With r2SCAN, we obtain for Ti4CoNi in P4/mmm an interband part of Im ε(ω) at a photon energy of 3 eV of 16 and an interband part of Im ε(ω) at a photon energy of 5 eV of 9.5.

With r²SCAN+rVV10, we obtain for hexagonal Gd5Sb3 in P63/mcm a Sb-site V_zz of 6.51 ×10²¹ V/m², an electric field gradient asymmetry η at the antimony nucleus of 0.33, a Sb quadrupolar coupling magnitude of 85.5 MHz and a highest nuclear quadrupole resonance frequency of antimony of 25.1 MHz.

With r2SCAN, we obtain for monoclinic K2Cd3O4 in C2/c a m_h* (∥ b) of 2.1 m₀, a hole effective mass along [001] of 3.5 m₀ and a hole effective mass perpendicular to the bc plane of 9.1 m₀.

With r2SCAN, we obtain for tetragonal LaPt2Al9 in I41/amd a reflectance at a wavelength of 450 nm of 61 %, a reflectance at a wavelength of 550 nm of 63 %, a reflectance at a wavelength of 633 nm of 64 % and a reflectance at a wavelength of 650 nm of 65 %.

With r2SCAN, we obtain for cubic RhCuZnIn in F-43m a ⟨V_Bader⟩(Rh) of 18.3 Å3, a ⟨V_Bader⟩(Cu) of 13.0 Å3, a ⟨V_Bader⟩(Zn) of 12.4 Å3 and a ⟨V_Bader⟩(In) of 15.5 Å3.

Calculations on tetragonal Zr2MoIn in P4/mmm with r2SCAN yield a partial DOS of Zr 4d states at E_F per eV and Zr atom of 0.49, a partial DOS of Mo 4d states at E_F per eV and Mo atom of 0.70, a partial DOS of In 5s states at E_F per eV and In atom of 0.009 and a partial DOS of In 5p states at E_F per eV and In atom of 0.36.

With r2SCAN, we obtain for HfZrAu4 in P4/mmm a λ_dip (reflectance) of 700 nm and a R at the reflectance dip of 44 %.

With GW (G₀W₀@r²SCAN), we obtain for orthorhombic La(CN2)F in Cmcm a Z(VBM) of 0.79 and a QP renormalization factor Z_CBM of 0.81.